Crystal, Symmetry, Functional, DD-r²SCANH E_g(min. direct) − E_g(fundamental) [eV]
potassium aurate(III), "Cmcm, #63", DD-r2SCANH with spin-orbit coupling, 0.50
indium gallium selenide (InGaSe2), "R3m, #160", DD-r2SCANH with spin-orbit coupling, 0.00
cesium thioantimonate(V), "Pnma, #62", DD-r2SCANH with spin-orbit coupling, 0.00
BeO3Si, "C222_1, #20", DD-r2SCANH, 0.25
thorium diphosphate, "R-3, #148", DD-r2SCANH with spin-orbit coupling, 0.00
cristobalite-type boron orthophosphate, -, DD-r2SCANH, 0.16
kyawthuite (bismuth antimonate), -, DD-r2SCANH with spin-orbit coupling, 0.10
rubidium strontium calcium chloride (RbSrCaCl5), "Ima2, #46", DD-r2SCANH with spin-orbit coupling, 0.02
gallium monoselenide, "C2/m, #12", DD-r2SCANH with spin-orbit coupling, 0.01
Li3Bi2O2F5, Cmc21, DD-r2SCANH with spin-orbit coupling, 0.10
barium calcium iridium hydride (BaCaIrH5), "P4/nmm, #129", DD-r2SCANH with spin-orbit coupling, 0.14
As3CsGa4Se2, "P-4m2, #115", DD-r2SCANH with spin-orbit coupling, 0.00
ClNeO4Rb, "Cmcm, #63", DD-r2SCANH with spin-orbit coupling, 0.00
matlockite-type strontium bromide fluoride, -, DD-r2SCANH with spin-orbit coupling, 0.00
bismuth(III) iodide, "P-31m, #162", DD-r2SCANH with spin-orbit coupling, 0.00
LuAlO3, R3c, DD-r2SCANH with spin-orbit coupling, 0.00
BHO4Zn2, "P2_1, #4", DD-r2SCANH with spin-orbit coupling, 0.20
chalcopyrite lithium gallium ditelluride, -, DD-r2SCANH with spin-orbit coupling, 0.19
sodium lead lanthanum fluoride (NaPbLaF6), "P3, #143", DD-r2SCANH with spin-orbit coupling, 0.31
potassium copper arsenide (K3Cu3As2), "R-3m, #166", DD-r2SCANH with spin-orbit coupling, 0.00
copper gallium iodide (CuGaI4), "I-4, #82", DD-r2SCANH with spin-orbit coupling, 0.17
rubidium fluoride, "R3m, #160", DD-r2SCANH with spin-orbit coupling, 0.09
magnesium disulfate, "P-1, #2", DD-r2SCANH, 0.00
hafnium zirconium oxide (HfZr2O6), "C2/c, #15", DD-r2SCANH with spin-orbit coupling, 0.08